Calculated properties

PBE0 predicts that Si$_{13}$CO$_{28}$ (#82) has a calculated electronic band gap of 8.45 eV. r2SCAN meta-GGA gives Ga$_2$Cr$_6$GeCN$_2$ (#63) a volumetric mass density of 6.67 g/cm3, an energy above the lowest-energy combination of other phases of 23 meV/atom, a cohesion energy of 4.30 eV atom⁻¹ and a total DOS at the Fermi energy of 0.51 per eV per atom.